According to r2SCAN+rVV10, the TiN(100)-supported W_4 cluster (bare support) (most stable horizontal arrangement) has a minimum W–W distance within the cluster of 2.45 angstrom, a nearest-neighbour distance to surface N of 1.97 angstrom, a Q_Bader of the cluster of 0.26 e, a total Hirshfeld spin moment of the cluster of 3.0 Bohr magnetons and an adhesion energy of the cluster to the support, without cluster relaxation energy (positive = attractive) of 10.71 eV. According to PBEsol, a 2-atom W cluster on bare θ-TaN(0001), ending in Ta (lowest flat-lying form) has a minimum W–W distance within the cluster of 2.33 angstrom, a nearest-neighbour distance to surface Ta of 2.55 angstrom, a Q_Bader of the cluster of -0.78 e, a total Hirshfeld spin moment of the cluster of 0.0 Bohr magnetons and an adhesion energy of the cluster to the support, without cluster relaxation energy (positive = attractive) of 10.77 eV. At the PBEsol level, W_4 cluster adsorbed on Rh(111) (energetically preferred 3D or upright adsorption geometry) shows a minimum W–W distance within the cluster of 2.45 angstrom, a nearest-neighbour distance to surface Rh of 2.44 angstrom, a Q_Bader of the cluster of 1.70 e, a total Hirshfeld spin moment of the cluster of 0.0 Bohr magnetons and an adhesion energy of the cluster to the support, without cluster relaxation energy (positive = attractive) of 14.32 eV. According to r2SCAN+rVV10, W6 cluster adsorbed on monolayer MoTe2 (energetically preferred 3D or upright adsorption geometry) (remark: the program warned about an electronic state) has a minimum W–W distance within the cluster of 2.47 angstrom, a nearest-neighbour distance to surface Te of 2.68 angstrom, a Q_Bader of the cluster of 0.96 e, a total Hirshfeld spin moment of the cluster of 1.8 Bohr magnetons and an adhesion energy of the cluster to the support, without cluster relaxation energy (positive = attractive) of 5.32 eV. According to r2SCAN+rVV10, the TiC(100)-supported W_5 cluster (bare support) (energetically preferred 3D or upright adsorption geometry) has a minimum W–W distance within the cluster of 2.51 angstrom, a nearest-neighbour distance to surface C of 1.99 angstrom, a Q_Bader of the cluster of 1.06 e, a total Hirshfeld spin moment of the cluster of 0.0 Bohr magnetons and an adhesion energy of the cluster to the support, without cluster relaxation energy (positive = attractive) of 13.49 eV. According to r2SCAN+rVV10, W6 cluster adsorbed on monolayer MoSe2 (most stable horizontal arrangement) has a minimum W–W distance within the cluster of 2.25 angstrom, a nearest-neighbour distance to surface Se of 2.49 angstrom, a Q_Bader of the cluster of 1.23 e, a total Hirshfeld spin moment of the cluster of 0.4 Bohr magnetons and an adhesion energy of the cluster to the support, without cluster relaxation energy (positive = attractive) of 5.36 eV. According to r2SCAN+rVV10, the GaN(10-10)-supported W_5 cluster (bare support) (energetically preferred 3D or upright adsorption geometry) has a minimum W–W distance within the cluster of 2.41 angstrom, a nearest-neighbour distance to surface N of 2.05 angstrom, a Q_Bader of the cluster of 1.83 e, a total Hirshfeld spin moment of the cluster of 0.0 Bohr magnetons and an adhesion energy of the cluster to the support, without cluster relaxation energy (positive = attractive) of 10.29 eV. At the r2SCAN+rVV10 level, a cluster of 2 W atoms on the bare (0001) surface of α-Al2O3 (energetically preferred 3D or upright adsorption geometry) (remark: the heaped form may be barely stable, or a saddle) shows a minimum W–W distance within the cluster of 2.23 angstrom, a nearest-neighbour distance to surface O of 2.14 angstrom, a Q_Bader of the cluster of 0.44 e, a total Hirshfeld spin moment of the cluster of 2.1 Bohr magnetons and an adhesion energy of the cluster to the support, without cluster relaxation energy (positive = attractive) of 2.51 eV. At the r2SCAN+rVV10 level, tungsten cluster (4 atoms) on SiO2 (α-cristobalite, (101) surface, 4.9 NH2 per nm²) (energetically preferred 3D or upright adsorption geometry) (remark: may include a change of the surface itself; the surface is metastable, as it has a lower form) shows a minimum W–W distance within the cluster of 2.35 angstrom, a nearest-neighbour distance to surface N of 2.30 angstrom, a Q_Bader of the cluster of 0.05 e, a total Hirshfeld spin moment of the cluster of 0.0 Bohr magnetons and an adhesion energy of the cluster to the support, without cluster relaxation energy (positive = attractive) of 3.02 eV. According to r2SCAN+rVV10, a 5-atom W cluster on Cu(100) (lowest heaped or upright form) has a minimum W–W distance within the cluster of 2.47 angstrom, a nearest-neighbour distance to surface Cu of 2.60 angstrom, a Q_Bader of the cluster of 1.02 e, a total Hirshfeld spin moment of the cluster of 0.0 Bohr magnetons and an adhesion energy of the cluster to the support, without cluster relaxation energy (positive = attractive) of 11.88 eV. At the r2SCAN+rVV10 level, the ZrN(100)-supported W_4 cluster (bare support) (most stable horizontal arrangement) shows a minimum W–W distance within the cluster of 2.50 angstrom, a nearest-neighbour distance to surface N of 2.01 angstrom, a Q_Bader of the cluster of -0.40 e, a total Hirshfeld spin moment of the cluster of 3.8 Bohr magnetons and an adhesion energy of the cluster to the support, without cluster relaxation energy (positive = attractive) of 12.30 eV. At the r2SCAN+rVV10 level, the TaC(100)-supported W_6 cluster (bare support) (most stable horizontal arrangement) shows a minimum W–W distance within the cluster of 2.45 angstrom, a nearest-neighbour distance to surface C of 2.00 angstrom, a Q_Bader of the cluster of 0.84 e, a total Hirshfeld spin moment of the cluster of 2.6 Bohr magnetons and an adhesion energy of the cluster to the support, without cluster relaxation energy (positive = attractive) of 20.68 eV.